DFT results

short-circuited Mo(110)/wurtzite Al0.67Sc0.33N(0001)/Mo(110) capacitor, 8 cation planes thick, ordered alloy with zigzag chains of the rarer cation, bcc Mo strained to fit the film, abrupt single-domain model, with 1 N added for each outermost cation at its top interface, polarized away from the top interface, planes counted from the interface that the polarization points away from by r2SCAN+rVV10 (remark: not checked against measurements; an electrode reconstructed) -> layer-resolved density of states at E_F for cation layer 1 0.020 per eV per cation, layer-resolved density of states at E_F for cation layer 2 0.0027 per eV per cation, layer-resolved density of states at E_F for cation layer 3 0.00024 per eV per cation, layer-resolved density of states at E_F for cation layer 4 9.3e-05 per eV per cation, layer-resolved density of states at E_F for cation layer 5 0.00026 per eV per cation, layer-resolved density of states at E_F for cation layer 6 0.0014 per eV per cation
a shorted capacitor of tetragonal (P4mm) PbTiO3 (001) between SrO-ended SrRuO3(001) electrodes, 17 cation planes thick, ending in TiO2, cubic perovskite SrRuO3 strained to fit the film, abrupt single-domain model, with Hf in place of all the outermost cations at its top interface, polarized away from the top interface, planes counted from the interface that the polarization points away from by r2SCAN+rVV10 (remark: not checked against measurements) -> layer-resolved density of states at E_F for cation layer 1 0.0091 per eV per cation, layer-resolved density of states at E_F for cation layer 2 0.00088 per eV per cation, layer-resolved density of states at E_F for cation layer 3 0.00014 per eV per cation, layer-resolved density of states at E_F for cation layer 4 3e-05 per eV per cation, layer-resolved density of states at E_F for cation layer 5 5e-06 per eV per cation, layer-resolved density of states at E_F for cation layer 6 1.4e-06 per eV per cation
ferroelectric Pca2_1 Hf0.5Zr0.5O2(001) film sandwiched between Pt(110) electrodes under short-circuit conditions, 8-cation-layer ordered-alloy film, fcc Pt coherently strained to it, single domain, atomically abrupt interfaces, cubic fluorite as the polarization reference, P pointing from layer 1 to the last layer by r2SCAN+rVV10 (remark: not checked against measurements; the electrode is strained by up to 5.7%; an electrode reconstructed) -> layer-resolved density of states at E_F for cation layer 1 0.034 per eV per cation, layer-resolved density of states at E_F for cation layer 2 0.0028 per eV per cation, layer-resolved density of states at E_F for cation layer 3 0.00017 per eV per cation, layer-resolved density of states at E_F for cation layer 4 1.4e-05 per eV per cation, layer-resolved density of states at E_F for cation layer 5 2.1e-05 per eV per cation, layer-resolved density of states at E_F for cation layer 6 0.00027 per eV per cation
short-circuited Pt(001)/wurtzite AlN(0001)/Pt(001) capacitor, monodomain ferroelectric 8 cation layers thick, fcc Pt strained to be commensurate with it, sharp interfaces, layers indexed from the interface where P points into the film by r2SCAN+rVV10 (remark: not checked against measurements) -> layer-resolved density of states at E_F for cation layer 1 0.0088 per eV per cation, layer-resolved density of states at E_F for cation layer 2 0.0013 per eV per cation, layer-resolved density of states at E_F for cation layer 3 0.00013 per eV per cation, layer-resolved density of states at E_F for cation layer 4 2.5e-05 per eV per cation, layer-resolved density of states at E_F for cation layer 5 7.8e-05 per eV per cation, layer-resolved density of states at E_F for cation layer 6 0.00049 per eV per cation
a shorted capacitor of tetragonal (P4mm) PbTiO3 (001) between Pd(001) electrodes, 16 cation planes thick, ending in TiO2 below and PbO above, fcc Pd strained to fit the film, abrupt single-domain model, polarized toward the top interface, planes counted from the interface that the polarization points away from by r2SCAN+rVV10 (remark: not checked against measurements) -> layer-resolved density of states at E_F for cation layer 1 0.055 per eV per cation, layer-resolved density of states at E_F for cation layer 2 0.0042 per eV per cation, layer-resolved density of states at E_F for cation layer 3 0.0012 per eV per cation, layer-resolved density of states at E_F for cation layer 4 0.00011 per eV per cation, layer-resolved density of states at E_F for cation layer 5 3e-05 per eV per cation, layer-resolved density of states at E_F for cation layer 6 4.2e-06 per eV per cation
tetragonal-phase (P4mm) BaTiO3(001) with SrO-terminated SrIrO3(001) top and bottom contacts shorted together, 17 cation planes thick, ending in TiO2, cubic perovskite SrIrO3 strained to fit the film, abrupt single-domain model, planes counted from the interface that the polarization points away from by r2SCAN+rVV10 (remark: not checked against measurements) -> layer-resolved density of states at E_F for cation layer 1 0.012 per eV per cation, layer-resolved density of states at E_F for cation layer 2 0.0016 per eV per cation, layer-resolved density of states at E_F for cation layer 3 0.00018 per eV per cation, layer-resolved density of states at E_F for cation layer 4 1.3e-05 per eV per cation, layer-resolved density of states at E_F for cation layer 5 2.9e-06 per eV per cation, layer-resolved density of states at E_F for cation layer 6 2.4e-07 per eV per cation
a shorted capacitor of wurtzite Al0.67Sc0.33N (0001) between Al(111) electrodes, 8 cation planes thick, ordered alloy with zigzag chains of the rarer cation, fcc Al strained to fit the film, abrupt single-domain model, with 1/3 N removed for each outermost cation at its top interface, polarized toward the top interface, planes counted from the interface that the polarization points away from by r2SCAN+rVV10 (remark: not checked against measurements; an electrode reconstructed) -> layer-resolved density of states at E_F for cation layer 1 0.030 per eV per cation, layer-resolved density of states at E_F for cation layer 2 0.0043 per eV per cation, layer-resolved density of states at E_F for cation layer 3 0.00070 per eV per cation, layer-resolved density of states at E_F for cation layer 4 0.00028 per eV per cation, layer-resolved density of states at E_F for cation layer 5 0.00090 per eV per cation, layer-resolved density of states at E_F for cation layer 6 0.0031 per eV per cation
ferroelectric Pca2_1 Hf0.5Zr0.5O2(111) film sandwiched between Ru(0001) electrodes under short-circuit conditions, 6 cation planes thick, ordered alloy, hcp Ru strained to fit the film, abrupt single-domain model, polarization counted from cubic fluorite, polarized from bottom to top, with one O vacancy just under cation plane 6 from the bottom (by its place in the cubic fluorite), on a site that is threefold in the bulk, one per 45 Å², neutral cell, planes counted from the interface that the polarization points away from by r2SCAN+rVV10 (remark: not checked against measurements) -> layer-resolved density of states at E_F for cation layer 1 0.091 per eV per cation, layer-resolved density of states at E_F for cation layer 2 0.0055 per eV per cation, layer-resolved density of states at E_F for cation layer 3 0.00032 per eV per cation, layer-resolved density of states at E_F for cation layer 4 0.00070 per eV per cation, layer-resolved density of states at E_F for cation layer 5 0.012 per eV per cation, layer-resolved density of states at E_F for cation layer 6 0.15 per eV per cation
a shorted capacitor of polar (Pca21) ZrO2 (001) between W(110) electrodes, 6 cation planes thick, bcc W strained to fit the film, abrupt single-domain model, polarization counted from cubic fluorite, planes counted from the interface that the polarization points away from by r2SCAN+rVV10 (remark: not checked against measurements) -> layer-resolved density of states at E_F for cation layer 1 0.088 per eV per cation, layer-resolved density of states at E_F for cation layer 2 0.0054 per eV per cation, layer-resolved density of states at E_F for cation layer 3 0.00029 per eV per cation, layer-resolved density of states at E_F for cation layer 4 0.00058 per eV per cation, layer-resolved density of states at E_F for cation layer 5 0.0079 per eV per cation, layer-resolved density of states at E_F for cation layer 6 0.19 per eV per cation
tetragonal (P4mm) BaTiO3(001) sandwiched between short-circuited Pt(001) electrodes, 21 cation planes thick, ending in TiO2, fcc Pt strained to fit the film, abrupt single-domain model, planes counted from the interface that the polarization points away from by r2SCAN+rVV10 (remark: not checked against measurements) -> layer-resolved density of states at E_F for cation layer 1 0.12 per eV per cation, layer-resolved density of states at E_F for cation layer 2 0.0078 per eV per cation, layer-resolved density of states at E_F for cation layer 3 0.010 per eV per cation, layer-resolved density of states at E_F for cation layer 4 0.00022 per eV per cation, layer-resolved density of states at E_F for cation layer 5 0.00080 per eV per cation, layer-resolved density of states at E_F for cation layer 6 1.1e-05 per eV per cation
(001)-oriented polar orthorhombic HfO2 (space group Pca2_1) between short-circuited nitrogen-terminated WN(0001) electrodes, 8 cation layers thick, NiAs-type WN strained to match the film, single domain with abrupt interfaces, polarization relative to cubic fluorite, layers numbered along the polarization direction by r2SCAN+rVV10 (remark: not checked against measurements; the electrode is strained by up to 6.7%; an electrode reconstructed) -> layer-resolved density of states at E_F for cation layer 1 0.016 per eV per cation, layer-resolved density of states at E_F for cation layer 2 0.00076 per eV per cation, layer-resolved density of states at E_F for cation layer 3 4.2e-05 per eV per cation, layer-resolved density of states at E_F for cation layer 4 3.7e-06 per eV per cation, layer-resolved density of states at E_F for cation layer 5 7e-06 per eV per cation, layer-resolved density of states at E_F for cation layer 6 8.3e-05 per eV per cation
(001)-oriented polar orthorhombic Hf0.5Zr0.5O2 (space group Pca2_1) between short-circuited tungsten-terminated WN(0001) electrodes, 8 cation planes thick, ordered alloy, NiAs-type WN strained to fit the film, abrupt single-domain model, polarization counted from cubic fluorite, planes counted from the interface that the polarization points away from by r2SCAN+rVV10 (remark: not checked against measurements; the electrode is strained by up to 7.2%) -> layer-resolved density of states at E_F for cation layer 1 0.032 per eV per cation, layer-resolved density of states at E_F for cation layer 2 0.0020 per eV per cation, layer-resolved density of states at E_F for cation layer 3 9.1e-05 per eV per cation, layer-resolved density of states at E_F for cation layer 4 7.5e-06 per eV per cation, layer-resolved density of states at E_F for cation layer 5 4e-05 per eV per cation, layer-resolved density of states at E_F for cation layer 6 0.00041 per eV per cation
a shorted capacitor of tetragonal (P4mm) PbTiO3 (001) between Cr(001) electrodes, 17 cation planes thick, ending in PbO, bcc Cr strained to fit the film, abrupt single-domain model, planes counted from the interface that the polarization points away from by r2SCAN+rVV10 (remark: not checked against measurements) -> layer-resolved density of states at E_F for cation layer 1 0.10 per eV per cation, layer-resolved density of states at E_F for cation layer 2 0.43 per eV per cation, layer-resolved density of states at E_F for cation layer 3 0.012 per eV per cation, layer-resolved density of states at E_F for cation layer 4 0.32 per eV per cation, layer-resolved density of states at E_F for cation layer 5 0.0031 per eV per cation, layer-resolved density of states at E_F for cation layer 6 0.19 per eV per cation
tetragonal (P4mm) KNbO3(001) sandwiched between short-circuited Ag(001) electrodes, 17 cation planes thick, ending in NbO2, fcc Ag strained to fit the film, abrupt single-domain model, polarity named as it started, planes counted from the interface that the polarization points away from by r2SCAN+rVV10 (remark: not checked against measurements; the film lost most of its polarization as it relaxed) -> layer-resolved density of states at E_F for cation layer 1 0.55 per eV per cation, layer-resolved density of states at E_F for cation layer 2 0.0068 per eV per cation, layer-resolved density of states at E_F for cation layer 3 0.44 per eV per cation, layer-resolved density of states at E_F for cation layer 4 0.0054 per eV per cation, layer-resolved density of states at E_F for cation layer 5 0.41 per eV per cation, layer-resolved density of states at E_F for cation layer 6 0.0061 per eV per cation
a shorted capacitor of wurtzite Ga0.67Sc0.33N (0001) between N-ended NbN(111) electrodes, 8 cation planes thick, ordered alloy with zigzag chains of the rarer cation, rock-salt NbN strained to fit the film, abrupt single-domain model, planes counted from the interface that the polarization points away from by r2SCAN+rVV10 (remark: not checked against measurements; the electrode is strained by up to 6.2%; an electrode reconstructed) -> layer-resolved density of states at E_F for cation layer 1 0.0020 per eV per cation, layer-resolved density of states at E_F for cation layer 2 0.00018 per eV per cation, layer-resolved density of states at E_F for cation layer 3 2.5e-05 per eV per cation, layer-resolved density of states at E_F for cation layer 4 6.3e-06 per eV per cation, layer-resolved density of states at E_F for cation layer 5 2.3e-05 per eV per cation, layer-resolved density of states at E_F for cation layer 6 0.00013 per eV per cation
a shorted capacitor of tetragonal (P4mm) PbTiO3 (001) between Pt(001) electrodes, 17 cation planes thick, ending in TiO2, at -2% biaxial strain, fcc Pt strained to fit the film, abrupt single-domain model, planes counted from the interface that the polarization points away from by r2SCAN+rVV10 (remark: not checked against measurements) -> layer-resolved density of states at E_F for cation layer 1 0.034 per eV per cation, layer-resolved density of states at E_F for cation layer 2 0.0024 per eV per cation, layer-resolved density of states at E_F for cation layer 3 0.00043 per eV per cation, layer-resolved density of states at E_F for cation layer 4 3.4e-05 per eV per cation, layer-resolved density of states at E_F for cation layer 5 9.7e-06 per eV per cation, layer-resolved density of states at E_F for cation layer 6 1.6e-06 per eV per cation
short-circuited Ta(111)/wurtzite Al0.67Sc0.33N(0001)/Ta(111) capacitor, 8 cation planes thick, ordered alloy with zigzag chains of the rarer cation, bcc Ta strained to fit the film, single domain, planes counted from the interface that the polarization points away from by r2SCAN+rVV10 (remark: not checked against measurements; the electrode is strained by up to 5.3%; an electrode reconstructed; an interface reacted) -> layer-resolved density of states at E_F for cation layer 1 0.035 per eV per cation, layer-resolved density of states at E_F for cation layer 2 0.0037 per eV per cation, layer-resolved density of states at E_F for cation layer 3 0.00067 per eV per cation, layer-resolved density of states at E_F for cation layer 4 0.00014 per eV per cation, layer-resolved density of states at E_F for cation layer 5 0.00041 per eV per cation, layer-resolved density of states at E_F for cation layer 6 0.0019 per eV per cation
ferroelectric Pca2_1 ZrO2(111) film sandwiched between Ti(0001) electrodes under short-circuit conditions, 6 cation planes thick, hcp Ti strained to fit the film, single domain, polarization counted from cubic fluorite, planes counted from the interface that the polarization points away from by r2SCAN+rVV10 (remark: not checked against measurements; the electrode is strained by up to 7.4%; an electrode reconstructed; an interface reacted) -> layer-resolved density of states at E_F for cation layer 1 0.14 per eV per cation, layer-resolved density of states at E_F for cation layer 2 0.0061 per eV per cation, layer-resolved density of states at E_F for cation layer 3 0.00041 per eV per cation, layer-resolved density of states at E_F for cation layer 4 0.00071 per eV per cation, layer-resolved density of states at E_F for cation layer 5 0.013 per eV per cation, layer-resolved density of states at E_F for cation layer 6 0.21 per eV per cation
ferroelectric Pca2_1 ZrO2(001) film sandwiched between Zr(0001) electrodes under short-circuit conditions, 8 cation planes thick, hcp Zr strained to fit the film, abrupt single-domain model, polarization counted from cubic fluorite, planes counted from the interface that the polarization points away from by r2SCAN+rVV10 (remark: not checked against measurements; the electrode is strained by up to 6.2%; an electrode reconstructed) -> layer-resolved density of states at E_F for cation layer 1 0.18 per eV per cation, layer-resolved density of states at E_F for cation layer 2 0.011 per eV per cation, layer-resolved density of states at E_F for cation layer 3 0.0013 per eV per cation, layer-resolved density of states at E_F for cation layer 4 0.00040 per eV per cation, layer-resolved density of states at E_F for cation layer 5 0.0012 per eV per cation, layer-resolved density of states at E_F for cation layer 6 0.017 per eV per cation
short-circuited Pt(111)/wurtzite Al0.67Sc0.33N(0001)/Pt(111) capacitor, 8 cation planes thick, ordered alloy with zigzag chains of the rarer cation, fcc Pt strained to fit the film, abrupt single-domain model, with 2/3 N added for each outermost cation at its top interface, polarized away from the top interface, planes counted from the interface that the polarization points away from by r2SCAN+rVV10 (remark: not checked against measurements; an electrode reconstructed) -> layer-resolved density of states at E_F for cation layer 1 0.012 per eV per cation, layer-resolved density of states at E_F for cation layer 2 0.0018 per eV per cation, layer-resolved density of states at E_F for cation layer 3 0.00030 per eV per cation, layer-resolved density of states at E_F for cation layer 4 9.4e-05 per eV per cation, layer-resolved density of states at E_F for cation layer 5 0.00036 per eV per cation, layer-resolved density of states at E_F for cation layer 6 0.00077 per eV per cation
a shorted capacitor of tetragonal (P4mm) BaTiO3 (001) between Al(001) electrodes, 17 cation planes thick, ending in BaO, fcc Al strained to fit the film, abrupt single-domain model, planes counted from the interface that the polarization points away from by r2SCAN+rVV10 (remark: not checked against measurements; an electrode reconstructed) -> layer-resolved density of states at E_F for cation layer 1 0.010 per eV per cation, layer-resolved density of states at E_F for cation layer 2 0.60 per eV per cation, layer-resolved density of states at E_F for cation layer 3 0.0067 per eV per cation, layer-resolved density of states at E_F for cation layer 4 0.50 per eV per cation, layer-resolved density of states at E_F for cation layer 5 0.0064 per eV per cation, layer-resolved density of states at E_F for cation layer 6 0.53 per eV per cation
short-circuited NiSi2(111)/Al0.67Sc0.33N(0001)/NiSi2(111) capacitor with a wurtzite film and Si-terminated electrodes, 8 cation planes thick, ordered alloy with zigzag chains of the rarer cation, fluorite-type NiSi2 strained to fit the film, abrupt single-domain model, planes counted from the interface that the polarization points away from by r2SCAN+rVV10 (remark: not checked against measurements) -> layer-resolved density of states at E_F for cation layer 1 0.0048 per eV per cation, layer-resolved density of states at E_F for cation layer 2 0.00068 per eV per cation, layer-resolved density of states at E_F for cation layer 3 7.6e-05 per eV per cation, layer-resolved density of states at E_F for cation layer 4 1.9e-05 per eV per cation, layer-resolved density of states at E_F for cation layer 5 5.9e-05 per eV per cation, layer-resolved density of states at E_F for cation layer 6 0.00029 per eV per cation
a shorted capacitor of tetragonal (P4mm) BaTiO3 (001) between SrO-ended SrRuO3(001) electrodes, 17 cation planes thick, ending in TiO2, cubic perovskite SrRuO3 strained to fit the film, abrupt single-domain model, with Al in place of all the outermost cations at its top interface, polarized toward the top interface, reached by spontaneous reversal from the opposite polarity, planes counted from the interface that the polarization points away from by r2SCAN+rVV10 (remark: not checked against measurements) -> layer-resolved density of states at E_F for cation layer 1 0.027 per eV per cation, layer-resolved density of states at E_F for cation layer 2 0.0012 per eV per cation, layer-resolved density of states at E_F for cation layer 3 0.00063 per eV per cation, layer-resolved density of states at E_F for cation layer 4 2.1e-05 per eV per cation, layer-resolved density of states at E_F for cation layer 5 1.8e-05 per eV per cation, layer-resolved density of states at E_F for cation layer 6 5.3e-07 per eV per cation
ferroelectric Pca2_1 Hf0.5Zr0.5O2(001) film sandwiched between Mo(110) electrodes under short-circuit conditions, 8 cation planes thick, ordered alloy, bcc Mo strained to fit the film, abrupt single-domain model, polarization counted from cubic fluorite, with W in place of all the outermost cations and 1 O added for each outermost cation at its top interface, polarized away from the top interface, planes counted from the interface that the polarization points away from by r2SCAN+rVV10 (remark: not checked against measurements; the film became distorted at an interface) -> layer-resolved density of states at E_F for cation layer 1 0.75 per eV per cation, layer-resolved density of states at E_F for cation layer 2 0.016 per eV per cation, layer-resolved density of states at E_F for cation layer 3 0.0010 per eV per cation, layer-resolved density of states at E_F for cation layer 4 7.6e-05 per eV per cation, layer-resolved density of states at E_F for cation layer 5 4.3e-05 per eV per cation, layer-resolved density of states at E_F for cation layer 6 0.00055 per eV per cation